monoclinic Rb2Pt4SeS5 (space group Cm, No. 8) / r²SCAN / RbPt2Se3–RbPt2S3 mixing energy (R-3m endmembers as reference) 2.362 meV per atom